Simulation summary

Crystal	Space group	Method	Remark	Result
AgCuFe2O4	P-6m2	r2SCAN+U and HSE06	signs depend on the cell's orientation	piezo coefficient d22 0.0 pC/N
CuIn3P2Te2	P-4m2	r2SCAN+rVV10 and r2SCAN	signs depend on the cell's orientation	piezo coefficient d15 0.4 pC/N; piezo coefficient d31 0.0 pC/N
BaAg2SnSe2S2	C2	r2SCAN+rVV10 and r2SCAN	signs depend on the cell's orientation	piezo coefficient d14 0.3 pC/N; piezo coefficient d16 -8.5 pC/N; piezo coefficient d21 -7.2 pC/N; piezo coefficient d22 3.6 pC/N; piezo coefficient d23 2.6 pC/N; piezo coefficient d25 -1.5 pC/N
Ca3Si9B36C	R3m	r²SCAN	signs depend on the cell's orientation	piezo coefficient d15 -0.1 pC/N; piezo coefficient d22 0.0 pC/N; piezo coefficient d31 0.0 pC/N; piezo coefficient d33 0.0 pC/N
ScIn(PO4)2	I-4m2	r²SCAN	signs depend on the cell's orientation	piezo coefficient d15 -3.0 pC/N; piezo coefficient d31 -0.1 pC/N
Mg2Si2As3P	C2	r²SCAN	signs depend on the cell's orientation	piezo coefficient d14 3.8 pC/N; piezo coefficient d16 -3.7 pC/N; piezo coefficient d21 -1.0 pC/N; piezo coefficient d22 -0.1 pC/N; piezo coefficient d23 1.2 pC/N; piezo coefficient d25 0.6 pC/N
ZnNi2AsO6	P1	r2SCAN+U and HSE06	signs depend on the cell's orientation	piezo coefficient d21 4.7 pC/N; piezo coefficient d22 -5.7 pC/N; piezo coefficient d23 -0.1 pC/N; piezo coefficient d24 -6.2 pC/N; piezo coefficient d25 -11.6 pC/N; piezo coefficient d26 9.0 pC/N
TeO3	P6322	r²SCAN	signs depend on the cell's orientation	piezo coefficient d14 7.0 pC/N